crystal & space group & case & lab value & functional & remark & result \\
\hline
tetragonal La$_2$Ni$_3$P$_4$ & P-4m2, no. 115 & neutral vacancy on the Ni sublattice (site 2 of 3), 36-atom host supercell & - & r2SCAN & - & near-Fermi-level density of states (DOS, window half-width ≈ 0.4 eV) 0.404 states/eV per atom \\
Si3C4 & Imm2 & Ga substituting for Si (site 6 of 6), 8.33% Ga & - & HSE06 & - & near-Fermi-level density of states (DOS, window half-width ≈ 0.4 eV) 0.044 states/eV per atom \\
hexagonal Sn$_3$Te$_3$Y$_{10}$ & P-62m, no. 189 & neutral native Te interstitial, 32-atom host supercell & - & r2SCAN & - & near-Fermi-level density of states (DOS, window half-width ≈ 0.4 eV) 0.704 states/eV per atom \\
orthorhombic C$_2$Ge$_3$ & Imm2, no. 44 & - & - & HSE03 & - & near-Fermi-level density of states (DOS, window half-width ≈ 0.4 eV) 0.040 states/eV per atom \\
cubic FeV$_3$ & Pm-3n, no. 223 & Ni on the Fe site, 1/8 substitution & - & HSE06 & - & near-Fermi-level density of states (DOS, window half-width ≈ 0.4 eV) 0.513 states/eV per atom \\
trigonal AlCuZr & P31m, no. 157 & - & - & LDA & - & near-Fermi-level density of states (DOS, window half-width ≈ 0.4 eV) 0.545 states/eV per atom \\
Sr2Rh4BiSb3 & C222 & - & - & MS-B86bl & - & near-Fermi-level density of states (DOS, window half-width ≈ 0.4 eV) 0.668 states/eV per atom \\
VCr2AlB4 & Pmmm & Fe substituting for Cr, 1 in 8 & - & HSE06 & - & near-Fermi-level density of states (DOS, window half-width ≈ 0.4 eV) 0.241 states/eV per atom \\
Ti6AlAs2 & P31m & neutral Ti vacancy (11-fold site), 27-atom cell & - & optB88-vdW & doubtful: a label or description may not fit the structure that was computed & near-Fermi-level density of states (DOS, window half-width ≈ 0.4 eV) 0.884 states/eV per atom \\
SrPtAuIn & R3m & Zn substituting for In, 1 in 8 & - & r2SCAN+SOC & doubtful: the average over energy may be far from the value at the Fermi level itself, and can even change the other way & near-Fermi-level density of states (DOS, window half-width ≈ 0.4 eV) 0.386 states/eV per atom \\
orthorhombic Ga$_2$SiV$_5$ & Fmmm, no. 69 & neutral vacancy on the Ga sublattice, 32-atom host supercell & - & HSE06 & - & near-Fermi-level density of states (DOS, window half-width ≈ 0.4 eV) 0.417 states/eV per atom \\
AlB2-type B$_2$Mg & - & Ta on the Mg site, 1/18 substitution & - & r2SCAN+SOC & - & near-Fermi-level density of states (DOS, window half-width ≈ 0.4 eV) 0.198 states/eV per atom \\
gamma′-Co$_3$Ta & - & Si on the Co site, 1/24 substitution & - & BEEF-vdW & - & near-Fermi-level density of states (DOS, window half-width ≈ 0.4 eV) 0.963 states/eV per atom \\
tetragonal Co$_3$Fe$_2$ & I4/mmm, no. 139 & Cu on the Co site (8-fold site), 1/15 substitution & - & r2SCAN & - & near-Fermi-level density of states (DOS, window half-width ≈ 0.4 eV) 0.463 states/eV per atom; spin polarisation near the Fermi level -40.75 %; net spin magnetic moment per cell 54.44 μB; maximum site-projected spin moment 3.028 μB \\
orthorhombic Co$_2$Pt & Pnma, no. 62 & - & - & PBEsol & - & near-Fermi-level density of states (DOS, window half-width ≈ 0.4 eV) 1.109 states/eV per atom; spin polarisation near the Fermi level -51.20 %; maximum site-projected spin moment 1.794 μB \\
orthorhombic Sb$_3$Sc$_4$Te & Cmmm, no. 65 & - & - & r2SCAN & - & near-Fermi-level density of states (DOS, window half-width ≈ 0.4 eV) 0.351 states/eV per atom \\
rhombohedral AgAl$_2$Co$_2$ & R3m, no. 160 & Pb on the Al site (next to 3 Ag, 6 Al and 3 Co), 1/14 substitution & - & SOGGA & - & near-Fermi-level density of states (DOS, window half-width ≈ 0.4 eV) 0.825 states/eV per atom; spin polarisation near the Fermi level -40.58 %; net spin magnetic moment per cell 13.12 μB; maximum site-projected spin moment 1.622 μB \\
SrCa3Rh & P-1 & neutral Ca vacancy (10-fold site), 30-atom cell & - & r2SCAN & - & near-Fermi-level density of states (DOS, window half-width ≈ 0.4 eV) 0.659 states/eV per atom \\
full-Heusler Co$_2$MnSn & - & - & ordered moment = 4 μB (L2_1, for Mn) & r2SCAN+rVV10 & - & near-Fermi-level density of states (DOS, window half-width ≈ 0.4 eV) 0.539 states/eV per atom; spin polarisation near the Fermi level 2.51 %; maximum site-projected spin moment 3.443 μB \\
cubic MgSSc$_3$ & Pm-3m, no. 221 & - & - & HSE06 & - & near-Fermi-level density of states (DOS, window half-width ≈ 0.4 eV) 0.550 states/eV per atom; modulus of rigidity (Hill average) 52.40 GPa; E$_{VRH}$ 127.1 GPa; C$_{11}$ 177.8 GPa; C$_{12}$ 21.52 GPa; C$_{44}$ 39.90 GPa \\
orthorhombic Au$_3$Ba$_2$Si & Pmm2, no. 25 & - & - & r2SCAN+SOC & - & near-Fermi-level density of states (DOS, window half-width ≈ 0.4 eV) 0.518 states/eV per atom \\
TiCr2 & Fd-3m & V substituting for Cr, 1 in 16 & - & HSE06 & - & near-Fermi-level density of states (DOS, window half-width ≈ 0.4 eV) 0.409 states/eV per atom \\
Ca3Pd2Ag & P4/mmm & Au substituting for Ag, 1 in 4 & - & LDA & - & near-Fermi-level density of states (DOS, window half-width ≈ 0.4 eV) 0.401 states/eV per atom \\
orthorhombic AgIrNi$_6$ & Fmmm, no. 69 & - & - & r2SCAN & - & near-Fermi-level density of states (DOS, window half-width ≈ 0.4 eV) 1.076 states/eV per atom; spin polarisation near the Fermi level -62.37 %; maximum site-projected spin moment 0.770 μB \\